Formula & Symmetry & Case & Theory & Remark & Conduction-band effective mass [m_e] \\
\hline
CuGaI₄ & I4̄ & +2.25% biaxial strain in the (001) plane, other dimensions held & DFT (PBEsol) & doubtful & 0.45 \\